Computed values

Formula & Symmetry & Theory & Result \\
\hline
BaGeB2S6 & P1 & r2SCAN & 5p orbital population per Ba atom (occupied states) 6.0; normalized first moment of the occupied Ba 5p projected density of states about the VBM -12.08 eV; 4s orbital population per Ge atom (occupied states) 1.2; normalized first moment of the occupied Ge 4s projected density of states about the VBM -9.96 eV; 4p orbital population per Ge atom (occupied states) 2.2; 2p orbital population per B atom (occupied states) 2.3 \\
Ce2Pd21Si6 & Fm-3m & r2SCAN & 3p orbital population per Si atom (occupied states) 2.8; occupied Si 3p band centre relative to EF -4.39 eV \\
Mg8InGa2 & C2/m & r2SCAN & 4p orbital population per Ga atom (occupied states) 3.9; occupied Ga 4p band centre relative to EF -2.53 eV \\
TiYSb & P4/nmm, tetragonal & r2SCAN & Y 4d partial density of states at the Fermi level per eV per Y atom 0.83; Ti 3d partial density of states at the Fermi level per eV per Ti atom 0.81; Sb 5s partial density of states at the Fermi level per eV per Sb atom 0.005; Sb 5p partial density of states at the Fermi level per eV per Sb atom 0.050 \\
Y6AgAl2 & Immm & r2SCAN & Y 4d partial density of states at the Fermi level per eV per Y atom 0.64; Ag 4d partial density of states at the Fermi level per eV per Ag atom 0.067; Al 3p partial density of states at the Fermi level per eV per Al atom 0.39 \\
Ta4CS5 & C2/m, monoclinic & r2SCAN & calculated energy gap 0.00 eV \\
Co5Se8 & F-43m, cubic & r2SCAN & elastic constant C11 109 GPa; elastic constant C12 50.0 GPa; elastic constant C44 34.0 GPa \\
Ga4Au3Ba2Ge & P-4m2, tetragonal & r2SCAN & 5p orbital population per Ba atom (occupied states) 6.0; occupied Ba 5p band centre relative to EF -13.46 eV; 5d orbital population per Au atom (occupied states) 9.6; occupied Au 5d band centre relative to EF -4.89 eV; 4s orbital population per Ga atom (occupied states) 1.4; occupied Ga 4s band centre relative to EF -6.01 eV \\